DFT results

According to r2SCAN+rVV10, tetragonal holmium oxychloride (space group P4/ncc) (orbitals: Cl Ho O) has a Cl s contribution to the monolayer valence band maximum of 0.00 %, a relative Cl-p weight at the valence band edge of the isolated layer of 6 %, a Ho s contribution to the monolayer valence band maximum of 0.00 %, a Ho-d weight at the VBM (freestanding layer) of 4 %, an O s contribution to the monolayer valence band maximum of 0.00 % and a relative O-p weight at the valence band edge of the isolated layer of 88 %.